formula	symmetry	case	method	computed minimum direct band gap over the sampled k-points [eV]
Hf(S0.2405Te0.7595)2	#164	random mixed crystal	HSE06	1.35
ZrTeS	#164	random mixed crystal	HSE06	1.26